Calculated properties

formula	symmetry	case	theory	remark	result
trigonal GaAl₅N₃P₃	#156	-	WC	-	calculated gap between filled and empty levels 0.000 eV
ScAu2Si	Cmcm	-	r²SCAN	-	formation energy -0.61 eV/atom
HgZn3SSe3	Cm	-	r2SCAN+SOC	doubtful: it includes the strain energy of another functional's geometry	formation energy -0.71 eV/atom
triclinic CaPdZn₁₁	#2	copper replacing zinc (next to 1 Ca, 1 Pd and 12 Zn), on 1 of 22 sublattice sites	r²SCAN	-	lattice constant a 5.094 Å; lattice constant b 6.697 Å; lattice constant c 6.781 Å; mean distance from the doped site to its 14 nearest neighbours 2.849 Å; change in volume per atom -0.709 %
tetragonal stannic sulfide (SnS₂)	#137	-	vdW-DF3-opt2	-	volume 25.5 Å³/atom
Ti2IrNiCu2Al2	P-4m2	Cd substituting for Cu (site 1 of 2), 1 in 8	GAM	doubtful: it includes the strain energy of another functional's geometry	substitution energy 1.39 eV
rhombohedral ordered In₀.₂Ga₀.₈P(112̄0) slab	#160	5.9 Å thick layer	LDA	-	ionization energy 5.56 eV
MgSbSe2Br	-	(110) film, about 11 Å thick (on the ordered crystal's own axes), with I for the outermost Br	mBEEF	-	electron affinity 4.33 eV
Ru2FeAl	R-3m	Au substituting for Ru, 1 in 16	HSE	-	substitution energy 0.12 eV
hexagonal Sc₃Pt₂Sn₃(101̄0) slab	#189	6.4 Å thick layer	HISS	-	calculated band gap 0.00 eV
trigonal Ni₂AgCuAl₆(112̄0) slab	#156	8.2 Å thick layer	vdW-DF-cx	doubtful: it includes the strain energy of another functional's geometry	surface energy 1.49 J/m2
monoclinic Ag₈Al₃	#12	neutral aluminum-on-silver antisite defect (site 3 of 4), cell size N_atoms = 33	GGA-PBEsol	-	density of states within about 0.4 eV of the Fermi level 0.260 states/eV per atom
tetragonal aluminium monoxycarbide (Al₂CO)	#122	(110) slab, 7.8 Å thick layer	HSE	-	calculated band gap 1.98 eV
rhombohedral CaZn(112̄0) slab	#166	6.5 Å thick layer	HSE	-	work function 3.16 eV
monoclinic KHO	#14	neutral interstitial copper atom, cell size N_atoms = 24	r2SCAN+D3(BJ)	-	net spin moment of the cell 1 μB; largest spin moment on one atom 0.117 μB
tetragonal Cr₃Si₄	#139	-	PET-OMat-S (machine-learned potential)	-	elastic constant C44 194.4 GPa; Poisson's ratio (Hill average) 0.195; longitudinal speed of sound in a polycrystal 8.621 km/s; transverse speed of sound in a polycrystal 5.309 km/s; elastic Debye temperature 764.2 K
ZrNi2Sn	P63/mmc	(11-20) surface, 10.6 Å film	HISS	-	work function 4.48 eV
tetragonal lithium hexafluorostannate (Li₂SnF₆)	#136	(001) slab, 9.2 Å thick layer	HSE	-	ionization energy 10.42 eV
rhombohedral Sc₂SbS(112̄0) slab	#160	9.3 Å thick layer	r²SCAN	-	work function 3.89 eV
hexagonal Hf₂Pt₃Ni₃	#194	yttrium replacing hafnium (site 2 of 2), on 1 of 12 sublattice sites	r²SCAN	-	substitution energy 0.50 eV
cubic YMnAl₃	#221	-	r²SCAN	-	calculated band gap 0.00 eV
trigonal InAl₃As₂Sb₂	#156	-	optB88-vdW	doubtful: it includes the strain energy of another functional's geometry	formation energy -0.29 eV/atom
trigonal MnCo₂As₂	#164	-	GGA-PBEsol	-	net magnetic moment 0.48 μB/atom
CuSn2SeS3	R-3m	neutral Sn-on-S antisite, 28-atom cell	GGA-PBEsol	-	density of states within about 0.4 eV of the Fermi level 0.290 states/eV per atom